First-principles data

* MnTiO4 (P2_1/c), (001) plane strained biaxially by -2%: SevenNet-0 (machine-learned potential) V/N 10.0 Å³/atom
* epsilon-Ag3Sn (Pmmn), +3% shear strain between [010] and [001]: HSE06 density of states within about 0.2 eV of the Fermi energy 0.227 states/eV per atom, strain energy per atom 1.567 meV/atom, shearing stress (τ) 0.798 GPa
* FeWV (P4/nmm): TM (remark: doubtful) V/N 13.5 Å³/atom
* Fe9Ge (C2/m), ε_[001] = +0.8%, uniaxial: MACE-MPA-0 (machine-learned potential) strain energy per atom 0.757 meV/atom, uniaxial stress (tension positive) 2.519 GPa
* PtCo3Fe2 (P-3m1), ε_[0001] = +2.4%, uniaxial: PBEsol V/N 11.8 Å³/atom
* Ga2NiMg6 (P-62m): SevenNet-l3i5 (machine-learned potential) lowest q = 0 optical phonon frequency ν_opt (minus sign if imaginary) 65.80 cm^-1
* AlZr2O5 (Cmcm): PBEsol V/N 12.4 Å³/atom
* ScNbN2 (P3m1): PET-OMAD-S (machine-learned potential) bulk elastic modulus 243 GPa
* NbW4Co5 (P4/mmm): r2SCAN+rVV10 density of states within about 0.2 eV of the Fermi energy 1.214 states/eV per atom
* CaK2I4 (I4/mmm): LDA (remark: without LO-TO splitting) highest phonon wavenumber at q = 0 (without LO–TO splitting) 222 cm^-1
* AlMoO2 (R-3m): HSE06 (remark: doubtful: it includes the strain energy of another functional's geometry) heat of formation -1.54 eV atom⁻¹
* TiCr2 (Fd-3m), -2.4% uniaxial strain along [111]: r2SCAN uniaxial stress (tension positive) -5.215 GPa